DFT results

Formula, System, Method, Remark, Result
a-InGaZnO4 (cooling rate 270 K/ps), "Ga atom (bonded to 4 O; 3.15 Å from the defect) at interstitial H (charge -1; as a hydroxyl; nearest metals Zn at 2.4 Å, Zn at 2.5 Å, In at 2.7 Å, In at 2.8 Å and Ga at 3.2 Å)", LAK on r2SCAN geometries, "such values missed their lab check; a learned potential made the glass; metals trap two of the electrons, and in HSE06 such forms are almost never as stable as charge +1", quadrupole coupling C_Q of ⁷¹Ga 15.8 MHz
amorphous oxide with a metal composition of In:Ga:Zn = 1:3:2, "Ga atom (bonded to 4 O; 3.96 Å from the defect) at an O vacancy (charge +2; the missing O was bonded to 2 In and 2 Zn; nearest metals In at 2.0 Å, In at 2.2 Å, Zn at 2.7 Å, Zn at 3.2 Å and Zn at 3.7 Å)", r2SCAN, such values missed their lab check; a learned potential made the glass, quadrupole coupling C_Q of ⁷¹Ga 14.2 MHz; field-gradient asymmetry η 0.54